Computed values

Formula & System & Theory & Remark & Segregation energy from its most stable site in bulk Cu (negative if bound) (most stable site) [eV] \\
\hline
Ni-doped Σ13 (320)[001] symmetric tilt GB in fcc Cu & segregant areal density 1.45 nm^-2 & r²SCAN & this method missed its lab check; the solute's site lies off the boundary plane & 0.00 \\